Calculations on diffusion of the pair of substitutional Ru and a vacancy on Al sites along the Σ3 (111)[1-10] symmetric tilt grain boundary in CsCl-type IrAl with DFT-r2SCAN (remark: not checked against measurements; not relaxed in its magnetic state) yield a segregation energy relative to the same defect in bulk IrAl (negative = favourable) of 0.26 eV.